Q: What does PBEsol give for SrAl₂H₂ (P3̄m1, no. 164)?
A: The logarithmic average phonon frequency ω_log is 22.2 meV and the product λ⟨ω²⟩ of EPC constant and mean square phonon frequency is 160 meV².

Q: What does PBEsol give for Cu₂SbS₄ (P3̄m1, no. 164)?
A: The logarithmic average phonon frequency ω_log is 13.8 meV, the clean-limit London penetration depth is 99 nm, the superconducting coherence length in the clean limit is 284 nm, the relative spread of the superconducting gap Δ_k across the Fermi surface is 134 % and the product λ⟨ω²⟩ of EPC constant and mean square phonon frequency is 175 meV².

Task: estimate the PBEsol result for LiRu2Rh2 (R-3m).
Answer: logarithmic average phonon frequency ω_log 22.5 meV and product λ⟨ω²⟩ of EPC constant and mean square phonon frequency 178 meV²

Task: estimate the PBEsol result for LiZr₂PTe₂ (R3̄m, no. 166).
Answer: logarithmic average phonon frequency ω_log 15.2 meV and product λ⟨ω²⟩ of EPC constant and mean square phonon frequency 136 meV²

Q: What does PBEsol give for CaRuB (P4/nmm, no. 129)?
A: The logarithmic average phonon frequency ω_log is 19.4 meV and the product λ⟨ω²⟩ of EPC constant and mean square phonon frequency is 301 meV².

Task: estimate the PBEsol result for yttrium monotelluride (YTe) (P6₃/mmc, no. 194).
Answer: logarithmic average phonon frequency ω_log 10.3 meV, clean-limit London penetration depth 67 nm, superconducting coherence length in the clean limit 1714 nm and product λ⟨ω²⟩ of EPC constant and mean square phonon frequency 66 meV²

Q: What does PBEsol give for Na₂PtH₃ (P4₂/mmc, no. 131)?
A: The logarithmic average phonon frequency ω_log is 40.2 meV and the product λ⟨ω²⟩ of EPC constant and mean square phonon frequency is 2009 meV².

Q: What does PBEsol give for Sc₂NH₂ (P3̄m1, no. 164)?
A: The logarithmic average phonon frequency ω_log is 44.9 meV and the product λ⟨ω²⟩ of EPC constant and mean square phonon frequency is 1220 meV².

Q: What does PBEsol give for YbAg (Pm3̄m, no. 221)?
A: The logarithmic average phonon frequency ω_log is 7.6 meV and the product λ⟨ω²⟩ of EPC constant and mean square phonon frequency is 15 meV².

Task: estimate the PBEsol result for CaRu₂As₂ (I4/mmm, no. 139).
Answer: logarithmic average phonon frequency ω_log 15.9 meV and product λ⟨ω²⟩ of EPC constant and mean square phonon frequency 96 meV²

Q: What does PBEsol give for BaAlGe (P6₃/mmc, no. 194)?
A: The logarithmic average phonon frequency ω_log is 7.2 meV, the clean-limit London penetration depth is 83 nm, the superconducting coherence length in the clean limit is 45 nm, the relative spread of the superconducting gap Δ_k across the Fermi surface is 32 % and the product λ⟨ω²⟩ of EPC constant and mean square phonon frequency is 139 meV².

Task: estimate the PBEsol result for SrMgRhH6 (F-43m).
Answer: logarithmic average phonon frequency ω_log 15.1 meV, clean-limit London penetration depth 119 nm, superconducting coherence length in the clean limit 2 nm, relative spread of the superconducting gap Δ_k across the Fermi surface 10 % and product λ⟨ω²⟩ of EPC constant and mean square phonon frequency 7628 meV²

Task: estimate the PBEsol result for Ir₄GaGe₃ (Pm, no. 6).
Answer: logarithmic average phonon frequency ω_log 10.3 meV, clean-limit London penetration depth 49 nm, superconducting coherence length in the clean limit 325 nm, relative spread of the superconducting gap Δ_k across the Fermi surface 61 % and product λ⟨ω²⟩ of EPC constant and mean square phonon frequency 117 meV²

Task: estimate the PBEsol result for Th₂TlSb (R3̄m, no. 166).
Answer: logarithmic average phonon frequency ω_log 8.4 meV and product λ⟨ω²⟩ of EPC constant and mean square phonon frequency 14 meV²

Task: estimate the PBEsol result for LuScS₂ (I4₁/amd, no. 141).
Answer: logarithmic average phonon frequency ω_log 14.0 meV, clean-limit London penetration depth 40 nm, superconducting coherence length in the clean limit 90 nm, relative spread of the superconducting gap Δ_k across the Fermi surface 51 % and product λ⟨ω²⟩ of EPC constant and mean square phonon frequency 273 meV²

Task: estimate the r2SCAN result for ZrHCl (R3̄m, no. 166).
Answer: logarithmic average phonon frequency ω_log 13.1 meV, r2SCAN London penetration depth λ_L in the clean limit 76 nm, coherence length ξ of the defect-free superconductor calculated with the r2SCAN functional 137 nm, r2SCAN superconducting gap anisotropy on the Fermi surface 63 % and electron–phonon coupling constant times mean square phonon energy in r2SCAN 319 meV²

Q: What does PBEsol give for Ba₂ZnAlGe₂ (P3m1, no. 156)?
A: The logarithmic average phonon frequency ω_log is 8.7 meV, the clean-limit London penetration depth is 135 nm, the superconducting coherence length in the clean limit is 40 nm, the relative spread of the superconducting gap Δ_k across the Fermi surface is 49 % and the product λ⟨ω²⟩ of EPC constant and mean square phonon frequency is 122 meV².

Task: estimate the PBEsol result for Ti3Cd2 (I4/mmm).
Answer: logarithmic average phonon frequency ω_log 20.2 meV, clean-limit London penetration depth 70 nm, superconducting coherence length in the clean limit 2891 nm, product λ⟨ω²⟩ of EPC constant and mean square phonon frequency 195 meV² and thermodynamic critical magnetic field at 0 K 1 mT

Task: estimate the PBEsol result for LuPtAu (I4mm, no. 107).
Answer: logarithmic average phonon frequency ω_log 8.2 meV and product λ⟨ω²⟩ of EPC constant and mean square phonon frequency 30 meV²

Q: What does PBEsol give for Nb₃N₄ (P6̄m2, no. 187)?
A: The logarithmic average phonon frequency ω_log is 32.9 meV, the clean-limit London penetration depth is 100 nm, the superconducting coherence length in the clean limit is 26 nm, the relative spread of the superconducting gap Δ_k across the Fermi surface is 61 % and the product λ⟨ω²⟩ of EPC constant and mean square phonon frequency is 1106 meV².

Task: estimate the PBEsol result for Y₂B₃C₅ (Amm2, no. 38).
Answer: logarithmic average phonon frequency ω_log 36.5 meV, clean-limit London penetration depth 46 nm, superconducting coherence length in the clean limit 173 nm, relative spread of the superconducting gap Δ_k across the Fermi surface 55 % and product λ⟨ω²⟩ of EPC constant and mean square phonon frequency 1482 meV²

Task: estimate the PBEsol result for RuPdBe₂ (Fm3̄m, no. 225).
Answer: logarithmic average phonon frequency ω_log 23.4 meV, clean-limit London penetration depth 31 nm, superconducting coherence length in the clean limit 4652 nm and product λ⟨ω²⟩ of EPC constant and mean square phonon frequency 374 meV²

Q: What does PBEsol give for MgRh₆BeP₃ (P6̄m2, no. 187)?
A: The logarithmic average phonon frequency ω_log is 17.3 meV and the product λ⟨ω²⟩ of EPC constant and mean square phonon frequency is 184 meV².

Q: What does PBEsol give for Hf₂BeZnB (Amm2, no. 38)?
A: The logarithmic average phonon frequency ω_log is 21.0 meV and the product λ⟨ω²⟩ of EPC constant and mean square phonon frequency is 362 meV².

Task: estimate the PBEsol result for Zr₄N₃H (Pm3̄m, no. 221).
Answer: logarithmic average phonon frequency ω_log 30.1 meV, clean-limit London penetration depth 56 nm, superconducting coherence length in the clean limit 48 nm, relative spread of the superconducting gap Δ_k across the Fermi surface 31 % and product λ⟨ω²⟩ of EPC constant and mean square phonon frequency 1220 meV²

Q: What does r2SCAN give for Hf₃Ir₃GeSi₂ (P6̄2m, no. 189)?
A: The logarithmic average phonon frequency ω_log is 11.0 meV, the r2SCAN London penetration depth λ_L in the clean limit is 93 nm, the coherence length ξ of the defect-free superconductor calculated with the r2SCAN functional is 135 nm, the r2SCAN superconducting gap anisotropy on the Fermi surface is 53 % and the electron–phonon coupling constant times mean square phonon energy in r2SCAN is 166 meV².

Task: estimate the PBEsol result for YSn₂ (Cmmm, no. 65).
Answer: logarithmic average phonon frequency ω_log 10.7 meV, clean-limit London penetration depth 49 nm, superconducting coherence length in the clean limit 2811 nm and product λ⟨ω²⟩ of EPC constant and mean square phonon frequency 71 meV²

Task: estimate the r2SCAN result for L12 scandium trialuminide (Pm3̄m, no. 221).
Answer: logarithmic average phonon frequency ω_log 29.6 meV and electron–phonon coupling constant times mean square phonon energy in r2SCAN 206 meV²

Q: What does PBEsol give for RaSrSb (I4/mmm)?
A: The logarithmic average phonon frequency ω_log is 6.2 meV and the product λ⟨ω²⟩ of EPC constant and mean square phonon frequency is 15 meV².

Task: estimate the PBEsol result for RaAu (Fm3̄m, no. 225).
Answer: logarithmic average phonon frequency ω_log 5.7 meV and product λ⟨ω²⟩ of EPC constant and mean square phonon frequency 12 meV²

Q: What does PBEsol give for Sc₂TcSi (Fm3̄m, no. 225)?
A: The logarithmic average phonon frequency ω_log is 16.8 meV, the clean-limit London penetration depth is 49 nm, the superconducting coherence length in the clean limit is 3420 nm and the product λ⟨ω²⟩ of EPC constant and mean square phonon frequency is 177 meV².

Task: estimate the PBEsol result for Zr₂Nb₅ (I4/mmm, no. 139).
Answer: logarithmic average phonon frequency ω_log 11.9 meV, clean-limit London penetration depth 50 nm, superconducting coherence length in the clean limit 14 nm, relative spread of the superconducting gap Δ_k across the Fermi surface 21 % and product λ⟨ω²⟩ of EPC constant and mean square phonon frequency 312 meV²